CdMgZnSSe2 (Cc), -1.5% uniaxial strain along [010]
functional: PBEsol
E_strain: 0.949 meV per atom
uniaxial normal stress (compression negative): -0.837 GPa

tetragonal InCuGeS4 (I-4), biaxial ε_∥ = +2%, (100) plane
functional: SevenNet-l3i5 (machine-learned potential)
E_strain: 3.005 meV per atom
direction-averaged in-plane stress σ_ip (positive for tension): 1.026 GPa

cubic TiSiO4 (F-43m), (001) biaxial strain, ε_∥ = +3%, ε_⊥ = 0
functional: MACE-MPA-0 (machine-learned potential)
E_strain: 24.45 meV per atom
direction-averaged in-plane stress σ_ip (positive for tension): 5.886 GPa

rhombohedral Sb2Te3 (R-3m), uniaxial [1-100] strain of +1.6%
functional: r²SCAN+D3(BJ)
E_strain: 1.464 meV per atom
uniaxial normal stress (compression negative): 0.903 GPa